Calculated properties

Q: What does r2SCAN meta-GGA give for TiCu2Al (P4mm)?
A: The lattice constant a is 3.064 Å and the lattice constant c is 17.41 Å.

Task: estimate the HSE06 hybrid DFT result for monoclinic KAuCdS2 (#13).
Answer: lattice constant a 5.587 Å, lattice constant b 6.989 Å and lattice constant c 7.156 Å

Q: What does r2SCAN meta-GGA give for the point defect As_N in orthorhombic MgHf3N (#63) (doped with 25% arsenic)?
A: The lattice constant a is 3.404 Å, the lattice constant b is 11.75 Å, the lattice constant c is 9.410 Å, the mean distance from the doped site to its 6 nearest neighbours is 2.542 Å and the change in volume per atom is 6.042 %.

Q: What does DFT (PBEsol) give for the point defect Na_Sn in perovskite barium tin oxide (1 out of 8)?
A: The lattice constant a is 4.156 Å, the mean distance from the doped site to its 6 nearest neighbours is 2.194 Å and the change in volume per atom is 2.497 %.